Calculated properties

Formula; Space group; Functional; Remark; ΔE_mix vs. P21/m BaScAuTe3 and P21/m BaScAuSe3 [meV per atom]
Ba2Sc2Au2TeSe5; Pm; DFT-HSE06; doubtful: the cell and its end members may not have kept one structure; 34.44